Simulation summary

Calculations on the Si–N bond-breaking reaction between H₂PO₄⁻ and a cluster mimicking silicon nitride (Si(OH)F₂-NHSiH₃) under aqueous conditions (3 further explicit waters, etchant at 1 mol/L, associative path) with LC-ωPBE-D3(BJ)/SMD//B3LYP-D4 (remark: this method missed its lab check) yield a G(product complex) − G(separated reactants) at 25 °C of -27.1 kJ/mol.
With r2SCAN-D4/SMD//B3LYP-D4, we obtain for aq. HO₂⁻ oxidation of GeH₂(SiH₃)-SiH₃ (Ge-Si bond, cluster model for SiGe) (4 further explicit waters, etchant at 1 mol/L, multistep oxidation) (remark: this method missed its lab check) a G(product complex) − G(separated reactants) at 25 °C of -407.0 kJ/mol.
Calculations on the attack of aqueous F⁻ that breaks the Si–Si bond of the SiGe cluster model Si(OH)₃-Si(SiH₃)₂GeH₃ (3 further explicit waters, etchant at 1 mol/L, associative path) with LC-ωPBE-D3(BJ)/SMD//B3LYP-D4 (remark: this method missed its lab check) yield a G(product complex) − G(separated reactants) at 25 °C of -52.8 kJ/mol.
With PBE0-D3(BJ)/SMD//B3LYP-D4, we obtain for the aqueous cleavage of the Si-H bond of Si-H at a corner of a ten-atom cage cut from silicon and capped with H, as on a (111) face (a cluster model of silicon) by NH2O⁻ (3 further explicit waters, etchant at 1 mol/L, associative path) (remark: this method missed its lab check) a G(product complex) − G(separated reactants) at 25 °C of 13.1 kJ/mol.
Calculations on the joint attack of HF and H₃O⁺ on Si(OH)₃-OAl(OH)₂(H₂O) (a cluster representing aluminum silicate) that breaks the Si–O bond in water (3 further explicit waters, etchant at 1 mol/L, its parts already together, associative path) with r2SCAN-D4/SMD//B3LYP-D4 (remark: this method missed its lab check; includes the metal's uptake of water; the metal may hold too few waters; forms with a further bridge, which can be much lower, were left out) yield a G(product complex) − G(separated reactants) at 25 °C of -53.9 kJ/mol.
With ωB97M-V/C-PCM//B3LYP-D4, we obtain for cleavage of Si-C in Si(OH)F₂-CH₂SiH₃ by 2 HF (aq), cluster model of SiC or SiCO (3 further explicit waters, etchant at 1 mol/L, its parts already together, associative path) (remark: this method missed its lab check) a G(product complex) − G(separated reactants) at 25 °C of -79.1 kJ/mol.
With ωB97M-V/C-PCM//B3LYP-D4, we obtain for Ge–Si bond cleavage in Ge(SiH₃)(OH)₂-SiH₃ (a cluster model of SiGe) by OH⁻ in aqueous solution (no further explicit waters, etchant at 1 mol/L, associative path) (remark: this method missed its lab check; with so few waters the separated reactants lie too high, so the etchant seems too reactive) a G(product complex) − G(separated reactants) at 25 °C of -60.3 kJ/mol.
With ωB97M-V/SMD//B3LYP-D4, we obtain for aqueous Si-N bond rupture in the Si(OSiH₃)₃-NHSiH₃ cluster model of Si oxynitride with H₂F₃⁻ as the etching species (3 further explicit waters, etchant at 1 mol/L, associative path) (remark: this method missed its lab check) a G(product complex) − G(separated reactants) at 25 °C of -26.9 kJ/mol.
With PBE0-D3(BJ)/SMD//B3LYP-D4, we obtain for the Si–N bond-breaking reaction between HF₂⁻ and a cluster mimicking silicon nitride (Si(NH₂)₂(OH)-NHSiH₃) under aqueous conditions (4 further explicit waters, etchant at 1 mol/L, associative path) (remark: this method missed its lab check) a G(product complex) − G(separated reactants) at 25 °C of -26.3 kJ/mol.
With ωB97M-V/SMD//B3LYP-D4, we obtain for the aqueous cleavage of the Si-O bond of Si(OSiH3)2(O⁻)-OSiH3 (a cluster model of SiO2 in an alkali) by water (helped by H3PO4) (3 further explicit waters, etchant at 1 mol/L, associative path) (remark: this method missed its lab check) a G(product complex) − G(separated reactants) at 25 °C of -34.8 kJ/mol.
With ωB97M-V/SMD//B3LYP-D4, we obtain for the Zr(OH)₃-OZr(OH)₃ + HF₂⁻ + NH₄⁺ reaction (aqueous, Zr-O cleavage, ZrO₂ cluster model) (3 further explicit waters, etchant at 1 mol/L, its parts already together, a path on which the metal first binds the new group) (remark: this method missed its lab check; includes the metal's uptake of water; the metal may hold too few waters; forms with a further bridge, which can be much lower, were left out) a G(product complex) − G(separated reactants) at 25 °C of -132.0 kJ/mol.
Calculations on HF₂⁻-induced splitting of the Zr–N bond in the oxidized zirconium nitride surface model Zr(OH)₃-NHZr(OH)₃ under aqueous conditions (3 further explicit waters, etchant at 1 mol/L, a path on which the metal first binds the new group) with ωB97M-V/SMD//B3LYP-D4 (remark: this method missed its lab check; includes the metal's uptake of water; the metal may hold too few waters; forms with a further bridge, which can be much lower, were left out) yield a G(product complex) − G(separated reactants) at 25 °C of -281.4 kJ/mol.
With r2SCAN-D4/SMD//B3LYP-D4, we obtain for the aqueous SiF₃-OSiH₃ + F⁻ reaction (Si–O cleavage, SiO₂ cluster model) (6 further explicit waters, etchant at 1 mol/L, associative path) (remark: this method missed its lab check) a G(product complex) − G(separated reactants) at 25 °C of -34.2 kJ/mol.
With LC-ωPBE-D3(BJ)/SMD//B3LYP-D4, we obtain for the reaction of H₃O⁺(aq) with the SiO₂ model cluster Si(OH)₂F-OSi(OH)₃ that hydrolyzes the Si–O bond (6 further explicit waters, etchant at 1 mol/L, associative path) (remark: this method missed its lab check; probably too high, as the hydronium must stay beside the bond) a G(product complex) − G(separated reactants) at 25 °C of 30.5 kJ/mol.
Calculations on the reaction of H₃O⁺(aq) with the SiO₂ model cluster SiF₃-OSi(OH)₃ that hydrolyzes the Si–O bond (1 further explicit water, etchant at 1 mol/L, associative path) with ωB97M-V/C-PCM//B3LYP-D4 (remark: this method missed its lab check; with so few waters the separated reactants lie too high, so the etchant seems too reactive) yield a G(product complex) − G(separated reactants) at 25 °C of 57.7 kJ/mol.
Calculations on H₂O₂ + F⁻ (aq) oxidation of the Si–C bond of the SiC or SiCO cluster model Si(OH)F₂–CH₂SiH₃ (3 further explicit waters, etchant at 1 mol/L, its parts already together, multistep oxidation) with LC-ωPBE-D3(BJ)/SMD//B3LYP-D4 (remark: this method missed its lab check) yield a G(product complex) − G(separated reactants) at 25 °C of -316.6 kJ/mol.